DD-PBE0 on HSE06 geometries gives a H–Pd defect pair (H_i–Pd_Si) in diamond cubic Si (charge 0, spin 1/2, about C1 symmetry, nucleus: Si with 4 Si at 2.34 to 2.36 Å, 5.97 Å from the atom with the most spin) a net unpaired spin inside the atomic Voronoi polyhedron of 0.035 electrons.